Calculated properties

We ran TASK on substitutional N on the O site plus added H near the a-SiO2/a-InGaZnO4 heterointerface (interface model 2) (z = 1.5 Å into amorphous InGaZnO4, with z = 0 at interface 1) (remark: one site in one model; shallow levels aren't counted; the passivant doesn't stay bonded at the defect; a nearby site is lower; a lower state of another sort isn't counted; includes a wider rearrangement of the stack; its depth differs with its charge) and found that its equilibrium charge state for E_F = E_VBM of a-InGaZnO4 is 4 e and its defect charge state with the Fermi level at the conduction band edge of amorphous InGaZnO4 is 0.00 e.
We ran r²SCAN on oxygen-vacancy–sulfur complex near the interface of an amorphous Al2O3 film on amorphous InGaZnO4 (z = 0.6 Å into amorphous Al2O3, with z = 0 at interface 1) (remark: one site in one model; shallow levels aren't counted; includes a wider rearrangement of the stack; its depth differs with its charge) and found that its equilibrium charge state for E_F = E_VBM of a-InGaZnO4 is 4 e and its defect charge state with the Fermi level at the conduction band edge of amorphous InGaZnO4 is 0.00 e.